First-principles data

Task: estimate the transition-state theory on rev-vdW-DF2//r2SCAN+rVV10 (no better than guessing on published processes) result for the initial uptake of tricarbonyl(trimethylenemethane)ruthenium after the inhibitor 1-hexyne (100 Pa; a layer with a one-molecule gap in each cell wherever it stays) on clean TiN(100) vs. amorphous Si₃N₄ (4.3 NH₂/nm², 4.3 NH/nm²) (partial pressure of the precursor: 10 Pa) (remark: this method missed its lab check on sticking probabilities; first steps on ideal surfaces, not a film's selectivity; one patch of a glass that a learned potential made; the limits are for a further step that takes 1 s or no time; the slab has a lower form; this approach missed its lab check on selectivity; uptake on TiN(100) is rough).
Answer: lower bound of log10 of the TiN(100)-to-Si₃N₄ uptake-rate ratio at 150 °C 3.8, lower bound of log10 of the TiN(100)-to-Si₃N₄ uptake-rate ratio at 250 °C -11.1, lower bound of log10 of the TiN(100)-to-Si₃N₄ uptake-rate ratio at 350 °C -1.6, upper limit of the base-10 logarithm of the uptake rate on TiN(100) relative to Si₃N₄ at 150 °C 13.7, upper limit of the base-10 logarithm of the uptake rate on TiN(100) relative to Si₃N₄ at 250 °C 7.4 and upper limit of the base-10 logarithm of the uptake rate on TiN(100) relative to Si₃N₄ at 350 °C 9.7